DFT results

According to r2SCAN+rVV10, monoclinic Mg(NH3)2I2 (No. 12) has an electron mass parallel to the b-axis of 0.31 m_e, an electron effective mass at 9° from the normal to the ab plane of 0.32 m_e and an electron effective mass along a direction 9° from [100] of 0.33 m_e.
At the r2SCAN+rVV10 level, monoclinic K3Nd2SmSe6 (No. 12) shows an electron mass parallel to the b-axis of 0.46 m_e, a me* along a of 0.46 m_e and an effective electron mass along c* of 0.72 m_e.
According to r2SCAN+U, Co2MnTi3(PO4)6 (P1) has an effective electron mass at 2° to the [111] direction of 19 m_e.
According to r2SCAN, SnGe2O6 (C2/c) has a mn* at 8° to the bc-plane normal of 0.33 m_e, an electron mass parallel to the b-axis of 0.36 m_e and a conduction-band effective mass at 8° from the c axis of 0.38 m_e.